| Crystal | Symmetry | System | Functional | Mean relative phonon linewidth at 300 K (BTE, r2SCAN+U, one element's mass changed) [%] | Interband tunnelling share of the lattice thermal conductivity at 300 K (Boltzmann equation, r²SCAN+U, modified mass for one element) [%] | τ_4ph⁻¹/τ_tot⁻¹ of heat-carrying modes (300 K, BTE, r²SCAN+U, modified mass for one element) [%] | Λ50 at 300 K (phonon BTE, r2SCAN+U, mass of one element changed) [nm] |
|---|---|---|---|---|---|---|---|
| MgNi2F6 | P-31m | temperature: 300, mass of: Mg, mass: 87.6 | Boltzmann equation in r²SCAN+U, with Mg's mass set to 87.6 | 1.49 | 3.04 | 4.6 | 32.9 |
| CuMg2V2O8 | P21/c | temperature: 300, mass of: Mg, mass: 63.5 | Boltzmann equation in r²SCAN+U, with Mg's mass set to 63.5 | 1.91 | 6.92 | 6.9 | 64.9 |
| LiNi3AlO5 | C2/m | temperature: 300, mass of: Al, mass: 110.4 | Boltzmann equation in r²SCAN+U, with Al's mass set to 110.4 | 2.15 | 6.37 | 11.3 | 60.7 |
| LaMoO3 | Pnma | temperature: 300, grain: 20, mass of: La, mass: 88.9 | Boltzmann equation in r²SCAN+U+rVV10, with La's mass set to 88.9 | 1.90 | 7.00 | 8.0 | 31.4 |
| NiTeO4 | P21/c | temperature: 300, mass of: Te, mass: 184.0 | Boltzmann equation in r²SCAN+U, with Te's mass set to 184 | 0.91 | 1.03 | 3.6 | 65.0 |
| cobalt gallate (CoGa2O4) | Fd-3m | temperature: 300, mass of: Ga, mass: 52.0 | Boltzmann equation in r²SCAN+U, with Ga's mass set to 52 | 1.44 | 3.77 | 3.3 | 139.1 |
| AlMoO3 | P21/m | temperature: 300, mass of: Mo, mass: 27.0 | Boltzmann equation in r²SCAN+U, with Mo's mass set to 27 | 0.71 | 0.87 | 4.0 | 87.5 |
| rhombohedral BiFeO3 | R3c | temperature: 300, mass of: Bi, mass: 87.6 | Boltzmann equation in r²SCAN+U, with Bi's mass set to 87.6 | 5.02 | 14.61 | 11.8 | 42.2 |
| Mg4VO5 | C2/m | temperature: 300, mass of: V, mass: 24.3 | Boltzmann equation in r²SCAN+U, with V's mass set to 24.3 | 0.61 | 2.12 | 8.6 | 39.0 |
| GaCrTeO6 | P42nm | temperature: 300, mass of: Te, mass: 61.0 | Boltzmann equation in r²SCAN+U, with Te's mass set to 61 | 0.75 | 1.35 | 3.2 | 84.9 |
| Ca3Cu2O5 | Immm | temperature: 300, mass of: Ca, mass: 87.6 | Boltzmann equation in r²SCAN+U, with Ca's mass set to 87.6 | 3.08 | 8.57 | 10.0 | 14.8 |
| SrV2O5 | Pmmn | temperature: 300, mass of: Sr, mass: 24.3 | Boltzmann equation in r²SCAN+U, with Sr's mass set to 24.3 | 1.33 | 3.51 | 5.3 | 26.8 |